Calculated properties

Q: What does RPBE give for the (001) face of PrPdHg5 (P4/mmm) (remark: relaxed again to a volume 8% larger than its try's)?
A: The adsorption energy of S by RPBE is -0.02 eV, the adsorption energy of SH by RPBE is -0.28 eV and the adsorption energy of S less that of SH by RPBE is 0.26 eV.

Q: What does RPBE give for the (0001) face of Pr2Ni3Ga (R-3m) (slab: large)?
A: The adsorption energy of S by RPBE is -3.02 eV.

Task: estimate the RPBE result for Cu3Be (P4/mmm).
Answer: adsorption energy of S by RPBE -1.638 eV

Q: What does RPBE give for the (110) face of Ni3Rh2 (Immm) (slab: large)?
A: The adsorption energy of S by RPBE is -1.791 eV.

Task: estimate the RPBE result for the (010) face of YNi4Si (Cmmm).
Answer: adsorption energy of S by RPBE -2.16 eV

Task: estimate the RPBE result for CaPd2Si2 (I4/mmm) (remark: −1.12 eV on another face).
Answer: adsorption energy of S by RPBE -1.827 eV

Q: What does RPBE give for the (010) face of LaRhIn2 (Cmcm)?
A: The adsorption energy of S by RPBE is -2.15 eV.

Task: estimate the RPBE result for the (110) face of CuGeAs2 (I-42d) (slab: large).
Answer: adsorption energy of S by RPBE -0.19 eV